DFT results

| Formula | Symmetry | System | Functional | Remark | Quadrupole coupling eQVzz/h of ¹¹⁵In [MHz] | Net spin on the atom (in its Voronoi cell) [electrons] |
|---|---|---|---|---|---|---|
| InGaZnO4 (indium gallium zinc oxide) | P2/m | nearest-neighbor N_O–V_In pair, Ga and Zn ordered in rows, charge 0, spin 1, on the In site with 6 O at a mean 2.19 Å and the O site with 1 Ga and 3 In at a mean 2.15 Å, about C1 symmetry, nucleus: In with 5 O at 2.10 to 2.24 Å and 1 N at 2.36 Å, 2.36 Å from the atom with the most spin | r²SCAN on HSE06 geometries | - | 173 | 0.040 |
| bixbyite In2O3 | Ia-3 | nearest-neighbor Sn_In–V_In pair, charge -1, spin 1/2, on the In site with 6 O at a mean 2.18 Å and the In site with 6 O at a mean 2.19 Å, about C1 symmetry, nucleus: In with 6 O at 2.08 to 2.28 Å, 2.28 Å from the atom with the most spin | r²SCAN on HSE06 geometries | this charge is never the stable one | -105 | -0.006 |